{"compound": "C26H26F6N8O6Si", "space_group": "P-1", "method": "r2SCAN+rVV10", "average Bader charge of Si [e]": 3.41, "average Bader charge of C [e]": 0.32, "average Bader charge of O [e]": -0.77, "average Bader charge of N [e]": -0.91, "average Bader charge of H [e]": 0.21, "average Bader charge of F [e]": -0.87}
{"compound": "Pd3AuTe6", "space_group": "R3", "method": "r2SCAN+rVV10", "average Bader charge of Pd [e]": -0.15, "average Bader charge of Au [e]": -0.24, "average Bader charge of Te [e]": 0.11}
{"compound": "Au8BaBi3", "space_group": "P3m1", "method": "r²SCAN", "average Bader charge of Ba [e]": 1.34, "average Bader charge of Au [e]": -0.32, "average Bader charge of Bi [e]": 0.41}
{"compound": "Br6Cl2Fe2Sn", "space_group": "P-3", "method": "r2SCAN+U+rVV10", "average Bader charge of Fe [e]": 1.47, "average Bader charge of Sn [e]": 1.25, "average Bader charge of Br [e]": -0.52, "average Bader charge of Cl [e]": -0.52}
{"compound": "Ca2TaIr4Ga3", "space_group": "P-4m2", "method": "r²SCAN", "average Bader charge of Ca [e]": 1.44, "average Bader charge of Ta [e]": 1.39, "average Bader charge of Ir [e]": -1.36, "average Bader charge of Ga [e]": 0.39}
{"compound": "CIr6Sc2", "space_group": "Fm-3m", "method": "r²SCAN", "average Bader charge of Sc [e]": 1.67, "average Bader charge of Ir [e]": -0.43, "average Bader charge of C [e]": -0.74}
{"compound": "C4H18N2O9P2Zn", "space_group": "P-1", "method": "r2SCAN+rVV10", "average Bader charge of N [e]": -1.14, "average Bader charge of H [e]": 0.30, "average Bader charge of Zn [e]": 1.41, "average Bader charge of C [e]": 0.27, "average Bader charge of P [e]": 3.87, "average Bader charge of O [e]": -1.49}
{"compound": "B2CaO6Te", "space_group": "R-3", "method": "r²SCAN", "average Bader charge of Ca [e]": 1.66, "average Bader charge of B [e]": 2.41, "average Bader charge of Te [e]": 2.47, "average Bader charge of O [e]": -1.49}